Calculated properties

PBE predicts that AuPt in Pm has a DOS near EF (about ±0.2 eV) of 0.792 states/eV per atom.
LDA (VWN) predicts that Ge3Sn in P3m1 (+1.5% biaxial strain in the (11-20) plane) has a DOS near EF (about ±0.2 eV) of 0.104 states/eV per atom.
PBE predicts that VMn2Tl in Fm-3m (on the lattice of VMn2Al) (remark: doubtful) has a DOS near EF (about ±0.2 eV) of 0.786 states/eV per atom, an average Fermi velocity of 2.081 10⁵ m/s, a spin polarisation in the vicinity of the Fermi level of -75.85 % and a maximum atom-resolved spin moment of 1.179 μB.
PBE gives TiVP2 in Imm2 (+1.6% biaxial strain in the (010) plane) a DOS near EF (about ±0.2 eV) of 0.878 states/eV per atom, an average Fermi velocity of 1.839 10⁵ m/s, a spin polarisation in the vicinity of the Fermi level of -21.46 %, a maximum atom-resolved spin moment of 0.213 μB, a strain-induced change in total energy of 4.264 meV/atom and an average of the two in-plane principal stresses (tension taken as positive) of 3.367 GPa.
PBE+D3(BJ) gives Ag2ClH2P in Amm2 (at 3 GPa) a DOS near EF (about ±0.2 eV) of 0.068 states/eV per atom.
optB88-vdW predicts that Hf2NbMoC4 in R3m has a DOS near EF (about ±0.2 eV) of 0.325 states/eV per atom.
WC predicts that orthorhombic PtSi (-2% biaxial strain in the (001) plane) has a DOS near EF (about ±0.2 eV) of 0.246 states/eV per atom.
PBEsol predicts that As5Nb3Ta2 in C2/m has a DOS near EF (about ±0.2 eV) of 0.590 states/eV per atom.
LDA predicts that SrFe2As2 in I4/mmm has a DOS near EF (about ±0.2 eV) of 0.566 states/eV per atom.
PW91 gives C3HfZr2 in P-3m1 (on the lattice of Zr2TiC3) a DOS near EF (about ±0.2 eV) of 0.142 states/eV per atom.
PBEsol predicts that VBiAl2O6 in R3 has a DOS near EF (about ±0.2 eV) of 0.546 states/eV per atom, a spin polarisation in the vicinity of the Fermi level of 100 % and a maximum atom-resolved spin moment of 1.855 μB.
PBE predicts that MoPt2 in Immm (+1.2% biaxial strain in the (001) plane) has a DOS near EF (about ±0.2 eV) of 0.668 states/eV per atom, an average Fermi velocity of 4.937 10⁵ m/s, a strain-induced change in total energy of 7.182 meV/atom and an average of the two in-plane principal stresses (tension taken as positive) of 6.206 GPa.